HISS predicts that H_i near Al2O3/In-terminated InAs(001) (2.1 Å into the InAs from interface 2, the lower cation-terminated (001) face of InAs against Al2O3, bonded to 1 As at charge +1, bonded to 1 In at charge -1) (remark: one site in one model; shallow levels aren't counted; includes a wider rearrangement of the stack) has a stable charge across the gap of InAs of 1 e.